First-principles data

At the r²SCAN+D4 level, C16H2O6N16Se18S2 in P-1 shows an atomic volume of 17.8 Å^3/atom.
At the r²SCAN+rVV10 level, TlCd5O(OH)6F5 in Pm shows an atomic volume of 11.3 Å^3/atom.
According to r2SCAN, RbNaCoMnSe3 in C2/m has an atomic volume of 27.9 Å^3/atom.
According to r²SCAN+U, InTiIrO5 in P3m1 has an atomic volume of 11.8 Å^3/atom.
At the r²SCAN+rVV10 level, ordered In0.5Al0.5As in Pna2_1 shows an atomic volume of 25.2 Å^3/atom.
According to r2SCAN, YAu3O6 in P-1 has an atomic volume of 13.7 Å^3/atom.
According to r²SCAN+rVV10, WNi3P4 in C2/m has an atomic volume of 12.7 Å^3/atom.
At the r²SCAN+U level, CaTiP2O6 in P-1 shows an atomic volume of 12.7 Å^3/atom.
At the r2SCAN level, Na3RhO2 in Ibam shows an atomic volume of 13.9 Å^3/atom.
According to r²SCAN+rVV10, HgWI6 in P-1 has an atomic volume of 36.4 Å^3/atom.
According to r2SCAN, TaRh6Sb in Pmmn has an atomic volume of 14.8 Å^3/atom.
According to r2SCAN, MnBe in Pm-3m has an atomic volume of 10.1 Å^3/atom.
At the r²SCAN+U level, SrFe2O5 in Pmc21 shows an atomic volume of 14.3 Å^3/atom.
According to r²SCAN+rVV10, CuGaGeP3 in Pmna has an atomic volume of 19.1 Å^3/atom.
According to r2SCAN, NaLiCuOF2 in P1 has an atomic volume of 10.4 Å^3/atom.
At the r²SCAN+rVV10 level, Sc3TiMnP5 in P3m1 shows an atomic volume of 17.2 Å^3/atom.